Simulation summary

Calculations on the Mn-doped Σ3 (112)[1-10] symmetric tilt grain boundary of fcc Rh (replacing Rh, 2.83 solute atoms per nm²) with DFT-PBEsol (remark: the solute's site lies off the boundary plane) yield a manganese solute magnetic moment of 2.97 Bohr magnetons.

With ωB97X-D3(BJ), we obtain for the reactant complex of the gas-phase oxidative addition Ru(PhEt) + PH3 → RuH(PhEt)(PH2) (triplet; PhEt: ethylbenzene) a phosphorus–hydrogen distance for the bond that the reaction cleaves of 1.42 Å, a P-H Mayer bond order (bond broken by the reaction) of 0.93, a Ru–P distance (bond formed in the reaction) of 2.28 Å, a Mayer bond order for the ruthenium–phosphorus bond established in the course of the reaction of 0.87, a Ru–H distance (bond formed in the reaction) of 3.22 Å and a Mayer bond order for the ruthenium–hydrogen bond established in the course of the reaction of 0.02.

With rev-vdW-DF2, we obtain for N-terminated ε-TaN(10-11) with subsurface interstitial F (8 F adatoms per cell (9.5 nm⁻²), the most weakly bound one moved to its preferred subsurface site no deeper than 2.15 Å while the rest remain adsorbed) (remark: metastable, as a structure with another adatom moved lies lower) a lowest of the three vibrational frequencies of F (host atoms fixed) of 492 cm⁻¹, a frequency ν of the second stiffest of the three localized F modes with the host held fixed of 533 cm⁻¹ and a ν_max(F) (highest of 3 modes, fixed host) of 538 cm⁻¹.

With r²SCAN+rVV10, we obtain for the band of the bend of OH bonded to Hf (mixed with the torsion of OH bonded to Si; one mode per cell) at the reacting site before the step O-H* + O-Hf(OH)3* → (O)2Hf(OH)2* + H2O (earlier: HfCl4 binds at O-H and loses Cl as HCl, then H2O replaces the grafted group's Cl with OH, releasing HCl (three times)) on amorphous SiO2 surface model (OH coverage = 4.1 nm⁻²) (A_cell = 1.5 nm²) (remark: one small patch, and a learned potential made the glass; less sure, as it couples to atoms that were held) a proportion of the band due to the named motion of 59 %.

With DD-r²SCAN, we obtain for the (Al_Si + Si_i) complex in silicon-I (total spin moment of 1 μB in the +2 charge state and 0 μB in the +1 charge state) (remark: it has rearranged away from the named sites; such values missed their lab check) a luminescence band width at 0 K for capture of an electron by the defect with charge +2 of 0.04 eV and a free-to-bound emission linewidth at 0 K (hole capture in charge state +1) of 0.04 eV.

Calculations on the (Al_Sn + In_Sn) complex in rutile stannic oxide (charge -1, spin 1/2, about Cs symmetry, nucleus: Sn with 6 O at 2.05 to 2.07 Å, 4.83 Å from the atom with the most spin) with r²SCAN on HSE06 geometries yield a Voronoi spin population of the atom of -0.001 electrons.

With optB88-vdW//rev-vdW-DF2, we obtain for *BF2 → *BF + *F over Ir(100) (remark: the same calculation in rev-vdW-DF2 missed its lab check) an activation energy (Ea) relative to the adsorbed reactant state of 0.83 eV.

Calculations on the gas-phase dissociative ionization e⁻ + SbCl2(OiPr) → SbCl2 + OiPr⁺ (rearranged) + 2 e⁻ with PBE0-D3(BJ)//ωB97X-D3(BJ) (remark: not checked against measurements) yield a thermochemical threshold Eth(0 K) of 8.69 eV.

Calculations on the gas-phase reaction Zr(N(CH3)2)4 + BH3 → ZrH(N(CH3)2)3 + BH2N(CH3)2 with ωB97M-V//ωB97X-D3(BJ) (remark: not checked against measurements) yield a ΔH of reaction at 298 K of -77.1 kJ/mol, a reaction free energy ΔG at 100 °C and 1 bar of -79.1 kJ/mol, a reaction free energy ΔG at 200 °C and 1 bar of -80.9 kJ/mol, a reaction free energy ΔG at 300 °C and 1 bar of -83.0 kJ/mol and a reaction free energy ΔG at 400 °C and 1 bar of -85.3 kJ/mol.

Calculations on an excess Mo atom in non-crystalline GeSe (q = +6, midgap Fermi level, mean over the most stable site in each supercell) with DD-PBE0 on r²SCAN geometries (remark: not checked against measurements; a learned potential made the glass; an electronic state is unsure) yield a solution energy relative to a free Mo atom of -2.31 eV.

With rev-vdW-DF2, we obtain for CH3CH2OH on the cymene-covered Ru(0001) surface (0.6 cymene nm⁻²) (1.59 nm² cell, cymene: p-cymene) (remark: this method missed its lab check on clean surfaces; the clean surface's cell may differ in width) a change in E_ads with respect to the pristine surface (positive = less strongly bound) of 0.09 eV.

With rev-vdW-DF2, we obtain for an ordered monolayer of the thiol C18H38S (R-SH → RS* + H*, R = octadecyl, H* on a surface anion) on α-Al2O3 (surface orientation (0001), no adsorbates) (grafting density 5.11 molecules/nm², 1 per simulation cell) (remark: not checked against measurements) a SAM formation energy per molecule vs the unfunctionalized surface and gas-phase precursor (negative if exothermic) of -2.78 eV and a reaction energy per unit area relative to the uncoated surface and gas-phase molecules (negative = favorable) of -14.2 eV/nm².

With r²SCAN+rVV10//rev-vdW-DF2, we obtain for the reaction cyclo[C(CH2)CHCHCHCH]* → cyclo[C(CH)CHCHCHCH]* + H* on Hf/N-terminated HfN(100) (remark: not checked against measurements) a reaction energy for separately adsorbed reactants and products of 0.63 eV.

Calculations on Ru diffusion along the coincidence interface of Mo(110) with Ti-terminated TiN(111) (near-coincidence 14:13 cell, rotated through 0.8°, TiN layer under 0.2% and -2.7% in-plane strain) with DFT-PBEsol (remark: the same calculation in r2SCAN missed its lab check; an idealized interface; may depend on the cell's width) yield a diffusion barrier of the Ru interstitial or interstitialcy along [-111] of 1.31 eV and a diffusion barrier of the Ru interstitial or interstitialcy along [1-12] of 1.31 eV.

Calculations on the gas-phase acac/silyl exchange Ir(acac)(cod) + SiHCl3 → Ir(SiCl3)(cod) + Hacac (Hacac: acetylacetone (enol), acac: acetylacetonate, cod: 1,5-cyclooctadiene) with transition-state theory with Eckart tunneling on PW6B95-D3(BJ)//ωB97X-D3(BJ) (remark: not checked against measurements) yield a base-10 logarithm of the limiting high-pressure rate constant k∞ in cm³ molecule⁻¹ s⁻¹ at 100 °C of -20.2, a base-10 logarithm of the limiting high-pressure rate constant k∞ in cm³ molecule⁻¹ s⁻¹ at 200 °C of -19.1, a base-10 logarithm of the limiting high-pressure rate constant k∞ in cm³ molecule⁻¹ s⁻¹ at 300 °C of -18.4 and a base-10 logarithm of the limiting high-pressure rate constant k∞ in cm³ molecule⁻¹ s⁻¹ at 400 °C of -18.0.

Calculations on Cl loss from adsorbed Al(CH3)Cl2 to give Al(CH3)Cl* and Cl* on Al/Co-terminated CoAl(110) with 13.2 atoms/nm² of predeposited Al (lateral cell area: 0.91 nm²) with harmonic transition-state theory on RPBE//rev-vdW-DF2 (remark: the saddle has no imaginary mode on a rigid slab; may be too fast, as any rise to the separated fragments isn't counted; a reactant or product has no intact minimum; further bonds break past the saddle) yield a base-10 logarithm of the reactive sticking coefficient at 300 °C of 0.0.

With DFT-r2SCAN, we obtain for P on In's site next to Sn on In's site in zinc-blende InP (space group F-43m) (charge +1, Cs symmetry, local vibrational mode: the 8th highest of 11, mostly of atoms other than the defect's P, in a phonon gap) (remark: its lab check passed, but had no case like this) a ν_harm of 266 cm⁻¹.

With ωB97M-V//ωB97X-D3(BJ), we obtain for the product complex of the gas-phase protolysis Ir(EtCp)(CO)2 + N2H4 → Ir(NH2NH)(CO)2 + EtCpH (singlet; EtCpH: 1-ethylcyclopentadiene) (remark: not checked against measurements) a ΔH(298 K) relative to separated reactants of 60.9 kJ/mol.

With r²SCAN on HSE06 geometries, we obtain for the (S_O + Ta_Hf) complex in monoclinic hafnia (charge -1, spin 1, on the O site with 3 Hf at a mean 2.08 Å, about C1 symmetry, nucleus: Hf with 6 O at 2.03 to 2.26 Å and 1 S at 2.53 Å, 3.49 Å from the atom with the most spin) (remark: hardly checked against measurements for such a metal; the isotropic part lacks core polarization) an A_iso(¹⁷⁷Hf) of 16.4 MHz and an axial part (A∥ − A_iso)/2 of the ¹⁷⁷Hf hyperfine tensor of 0.45 MHz.

With r²SCAN+rVV10, we obtain for 1H-WSe2 monolayer, free-standing, with two side-by-side Se vacancies in the upper Se plane and one Hf atom (adsorbed from above, 79-atom sheet supercell) a HOMO energy relative to the vacuum level on the atom's side of -4.95 eV and a lowest unoccupied eigenvalue aligned to the electrostatic vacuum potential on the atom's side of -3.88 eV.

Calculations on the reaction AlH2F* → AlHF* + H* on Al-terminated NiAl(100) with optB88-vdW//rev-vdW-DF2 (remark: the same calculation in rev-vdW-DF2 missed its lab check) yield an activation energy (Ea) relative to the adsorbed reactant state of 0.40 eV and an ETS relative to the gas-phase reactant of -2.17 eV.

Calculations on an In atom (with a share of the trapped electrons; neighbours O at 2.21, 2.22, 2.24, 2.29 and 2.49 Å; nearest metal In at 2.99 Å; 1.98 Å from the defect) at an O vacancy with one H 2.5 Å away (charge -1; as H on metal; the missing O was bonded to 3 In; the metals nearest to the vacant site are In at 1.7 Å, In at 2.0 Å, In at 2.5 Å, In at 3.3 Å and In at 4.0 Å) in amorphous In2O3 (a-In2O3) with HSE06 on r²SCAN geometries (remark: such values missed their lab check, which had only other elements; a learned potential made the glass; it may ionize in a larger cell; metals trap two of the electrons, and in HSE06 such forms are almost never as stable as charge +1) yield a ¹¹⁵In nuclear quadrupole coupling constant (C_Q) of 213 MHz and an asymmetry parameter η of the electric field gradient tensor of 0.19.

Calculations on arsenic on the gallium sublattice at the Ga-core 30° Shockley partial dislocation in cubic gallium(III) phosphide (GaP) (space group F-43m, no. 216) (Burgers vector 1/6⟨112⟩, line along ⟨110⟩, glide plane (111), core structure: glide set, with its core atoms paired along the line, one defect per 15.4 Å of line) with HSE06 on r²SCAN geometries (remark: not checked against measurements) yield a stable q (core site, EF − EV = Eg/2) of 2 e, a most stable charge state in the bulk with the Fermi level at mid-gap of 1 e, a charge transition level ε(+2/+1) in the bulk, relative to the VBM of 0.80 eV, a charge transition level ε(+1/0) in the bulk, relative to the VBM of 1.19 eV and a charge transition level ε(0/-1) in the bulk, relative to the VBM of 2.19 eV.

With PBEsol on rescaled r²SCAN geometries, we obtain for an unsupported (100) film with a thickness of 0.8 nm, made of tetragonal copper dialuminide (CuAl2) (space group I4/mcm, no. 140) (atomic layers: 8, termination: Al on both faces, as-cut spacing to next Al layer: 1.09 Å, adsorbate: ordered H on top face, coverage: 3.5 atoms/nm²) a DOS at EF per conductor atom of 0.353 states/(eV atom).

Calculations on a pair of carbon and oxygen interstitials in cubic ruthenium aluminide (RuAl) (space group Pm-3m, no. 221) (CsCl-type, 108 sites, 3.66 Å separation, no host atom shared as a neighbour, C surrounded by 2 Al and 4 Ru, O by 2 Al and 2 Ru) with DFT-r2SCAN yield a V_rel(pair) − ΣV_rel(isolated defects) of 0.2 Å^3, a largest displacement among the host lattice atoms of 0.44 Å, a QTAIM atomic charge q(C) of -1.52 e, a nearest C–Al separation of 1.93 Å, a QTAIM atomic charge q(O) of -1.42 e and a nearest O–Al separation of 1.81 Å.

With DFT-HSE06, we obtain for an O vacancy with added OH near the interface of SiO2 on Si(001) (model 2) (at a depth of 0.8 Å in the Si from interface 1) (remark: one site in one model; a lower structure may be missing; not checked against measurements) an energy released on binding a free OH radical (positive if bound), charge 0 throughout of 2.82 eV, an OH dissociation energy to the free OH radical, Fermi level at the valence-band edge of silicon of 4.12 eV, a binding energy (positive if bound) relative to a free OH radical, Fermi level at mid-gap of Si of 3.56 eV and an energy released on binding a free OH radical, Fermi level at the conduction band minimum of Si of 3.00 eV.

With DFT-r2SCAN, we obtain for an O atom (bonded to 3 Ga; 2.39 Å from the defect) at interstitial H (charge +1; as a hydroxyl; nearest metals Ga at 2.3 Å, Ga at 2.6 Å, Ga at 2.7 Å, Ga at 2.7 Å and Ga at 2.9 Å) in amorphous Ga2O3 (a-Ga2O3) (remark: such values missed their lab check; a learned potential made the glass) a nuclear quadrupole coupling constant C_Q of ¹⁷O of 4.59 MHz and an asymmetry parameter η of the electric field gradient tensor of 0.64.

With r²SCAN ΔSCF, we obtain for an O atom (neighbours Ga at 1.89 Å (which has 5 O), Zn at 1.96 Å (3 O), Zn at 1.97 Å (4 O), Zn at 2.02 Å (4 O); 2.76 Å from the defect) at an O vacancy holding one H (charge +1; as H on metal; the missing O was bonded to 1 Ga and 2 Zn; nearest metals Ga at 1.7 Å, Zn at 1.9 Å, Zn at 3.3 Å, Zn at 3.3 Å and Ga at 3.3 Å) in amorphous Ga-Zn-O with Ga:Zn = 1:2 (remark: not checked against measurements; a learned potential made the glass; without the cell's charged background, about 0.2 eV higher per unit of positive charge) an O 1s core-level binding energy shift relative to the O average in the defect-free film of 0.06 eV.

Calculations on Ag on Zr's site in monoclinic ZrO2 (space group P21/c) (net spin 1 μB at charge +2 and 0 μB at charge +1, in a metastable form at charge +1) with DFT-r2SCAN (remark: the same atoms are lower as another defect; one charge would lose its carrier to a band; the host also self-traps holes; from an extrapolated curve; such barriers missed their lab check, and real ones can be far lower) yield a ΔEb for hole capture, q = +1 (classical, from potential energy curves along the configuration coordinate) of 0.33 eV and a Marcus-theory energy barrier to hole capture, initial charge +1 of 0.34 eV.

Calculations on interstitial O near the interface of amorphous SiO2 on amorphous InGaZnO4 (model 2) (4.0 Å into the amorphous InGaZnO4 from interface 2, bonded to 2 In + 1 Zn at charge +1, bonded to 2 In + 1 Zn at charge -2) with DFT-HSE06 (remark: one site in one model; the defect moves or rebonds away from this site) yield a M_tot (spin) for charge state +1 of 1 Bohr magnetons, an O–Zn bond length, the shortest bond of the O atom, in charge state +1 of 1.955 Å, an IAO charge of the O atom, charge state +1 of -0.99 e and a largest Hirshfeld atomic magnetic moment, on O, in charge state +1 of 0.58 Bohr magnetons.

With DFT-r2SCAN, we obtain for Cl bound to the V vacancy in hexagonal vanadium aluminum carbide (V2AlC) (space group P63/mmc, no. 194) (remark: not checked against measurements) a log10 of the vacancy concentration per host atom required to trap 50% of the Cl at 100 °C of -49.2, a log10 of the vacancy concentration per host atom required to trap 50% of the Cl at 400 °C of -27.8 and a log10 of the vacancy concentration per host atom required to trap 50% of the Cl at 800 °C of -17.9.

Calculations on one Ne atom on free-standing graphene with a single C vacancy (in its physisorption well) with HSE06-D3(BJ) on r²SCAN+rVV10 geometries yield a M_tot (spin) of 2 Bohr magnetons.